* amorphous Al2O3 film surface with an areal OH density of 7.2/nm², MoCl5 adsorbed on a full inhibitor layer of trichloro(propyl)silane (bound by Si(nPr)Cl3 + H* → SiC3H7Cl2* + HCl; 2.7 per nm²), lateral cell area: 1.11 nm²: r2SCAN+rVV10 (remark: one patch of a glass that a learned potential made; the slab has a lower form) shortest distance from the molecule's Cl to the surface's H 2.47 Å, height of the precursor's Mo above the undisturbed layer's top heavy atom -1.9 Å, net Bader charge of the adsorbed molecule -0.01 e